## iridium oxide (IrO2) (space group P42/mnm), Bi in solid solution, chemical potentials bounded by the elemental phases or spontaneous vacancy formation, competing compounds not considered
RPBE on r2SCAN geometries results
remark: the same calculation in r2SCAN missed its lab check
Ir-rich equilibrium activation enthalpy of diffusion via V_Ir, with its most stable site as the zero of energy: 5.89 eV
equilibrium E_a for Ir-vacancy-assisted diffusion from the ground-state site, O-rich: 4.07 eV

## IrSi (space group Pnma), dissolved V, rich limits set by the pure elements or spontaneous vacancies, ignoring other compounds
DFT (r2SCAN) results
remark: this method missed its lab check; this route is in doubt
Ir-rich equilibrium activation enthalpy of diffusion via V_Ir, with its most stable site as the zero of energy: 5.68 eV
equilibrium E_a for Ir-vacancy-assisted diffusion from the ground-state site, Si-rich: 3.43 eV